NbV<sub>3</sub>Te<sub>8</sub> (space group P-6m2); r2SCAN+rVV10 (remark: the magnetic order is undecided); net magnetization 0.33 μB/atom
YTa(AsO<sub>4</sub>)<sub>2</sub>(SO<sub>4</sub>) (space group Cc); r²SCAN; net magnetization 0.00 μB/atom
ZnInAlTe<sub>4</sub> (space group I-4); r2SCAN+rVV10; net magnetization 0.00 μB/atom
HfSiTe (space group P4/nmm); r2SCAN+D4; net magnetization 0.00 μB/atom
PtIn (space group C2/m); r²SCAN; net magnetization 0.00 μB/atom
GaAsSe (space group Pnma); vdW-DF3-opt2; net magnetization 0.00 μB/atom
Cs<sub>2</sub>Gd<sub>6</sub>N<sub>2</sub>Te<sub>7</sub> (space group C2/m); r2SCAN+rVV10 (remark: the magnetic order is undecided); net magnetization 0.00 μB/atom
AlTi<sub>2</sub>O<sub>5</sub> (space group Cmcm); r2SCAN+rVV10 (remark: the magnetic order is undecided); net magnetization 0.12 μB/atom
Mg<sub>26</sub>SnSe<sub>27</sub> (space group Fm-3m); r2SCANh; net magnetization 0.00 μB/atom
CoSnF<sub>6</sub> (space group R-3); r2SCAN+rVV10; net magnetization 0.00 μB/atom
Ca<sub>7</sub>CdIn<sub>16</sub>O<sub>32</sub> (space group P-43m); r2SCANh; net magnetization 0.00 μB/atom
Hf2Ge (space group I4/mcm); r²SCAN; net magnetization 0.00 μB/atom
Ba<sub>3</sub>Y<sub>4</sub>O<sub>9</sub> (space group R32); r²SCAN; net magnetization 0.00 μB/atom
La35ScMo6O72 (space group P1); r²SCAN; net magnetization 0.00 μB/atom
Zn<sub>3</sub>BeS<sub>4</sub> (space group I-42m); HSE06; net magnetization 0.00 μB/atom
Bi<sub>5</sub>Al<sub>3</sub>Br<sub>12</sub> (space group R-3c); r²SCAN; net magnetization 0.00 μB/atom
BaCo<sub>2</sub>(PO<sub>4</sub>)<sub>2</sub> (space group P-3); r2SCAN+U; net magnetization 0.00 μB/atom
Mg<sub>3</sub>Pd<sub>3</sub>Zn<sub>2</sub> (space group R3m); r2SCAN+rVV10; net magnetization 0.00 μB/atom
PdTeSe (space group P3m1); r2SCAN+rVV10; net magnetization 0.00 μB/atom
Lu<sub>2</sub>O<sub>2</sub>Se (space group P-3m1); r2SCANh; net magnetization 0.00 μB/atom
Zr<sub>7</sub>IrO<sub>16</sub> (space group P1); r²SCAN (remark: the magnetic order is undecided); net magnetization 0.04 μB/atom
Th<sub>5</sub>Sn<sub>3</sub> (space group P6<sub>3</sub>/mcm); r2SCAN+rVV10; net magnetization 0.00 μB/atom
La<sub>4</sub>Rh<sub>3</sub>Au (space group Pmm2); r²SCAN; net magnetization 0.00 μB/atom
SmMoO<sub>4</sub>Cl (space group C2/m); HSE06 (remark: 4f moments left out); net magnetization 0.00 μB/atom